First-principles data

Crystal; Case; Method; Remark; ⁶⁷Zn quadrupole coupling constant (C_Q) [MHz]; Asymmetry parameter of the nuclear quadrupole interaction
amorphous InGaZnO4 with a low mass density of 5.24 g cm⁻³; "Zn atom (neighbours O at 1.90, 1.92 and 1.93 Å; H at 1.79 Å; nearest metal In at 2.94 Å; 1.79 Å from the defect) at interstitial H (charge -1; as H on metal; nearest metals Zn at 1.8 Å, In at 1.9 Å, In at 2.8 Å, Ga at 2.8 Å and In at 3.1 Å)"; HSE06 on r2SCAN geometries; "such values missed their lab check; a learned potential made the glass; usually not the lowest form at this charge"; 29.7; 0.45